When a freestanding sheet of SnSSe is calculated with r2SCAN, the electron effective mass is 0.34 electron masses.
We ran r²SCAN+D4 on CuTe<sub>2</sub>Cl [P2<sub>1</sub>/c] and found that its electron effective mass is 0.57 electron masses.
We ran GFN1-xTB (tight binding) on HfSi<sub>5</sub>N<sub>8</sub> [Pm] (remark: doubtful) and found that its electron effective mass is 6.49 electron masses.
We ran optB88-vdW on CuGaCl<sub>4</sub> [P2/m] and found that its electron effective mass is 0.66 electron masses.
When Mg<sub>4</sub>GeSiO<sub>8</sub> [P3m1] is calculated with TPSS, the electron effective mass is 0.42 electron masses.
When Bi2ZrWO8 [C2] (+1.2% biaxial strain in the (010) plane) is calculated with PBE (remark: doubtful), the electron effective mass is 0.80 electron masses.
We ran LDA on PbZrO<sub>3</sub> (lead zirconate) [Amm2] (under biaxial strain of +0.8% in the (010) plane) and found that its electron effective mass is 0.33 electron masses.
When SnGe<sub>2</sub>STe<sub>2</sub> [Cm] is calculated with mBJ (remark: doubtful), the electron effective mass is 0.25 electron masses.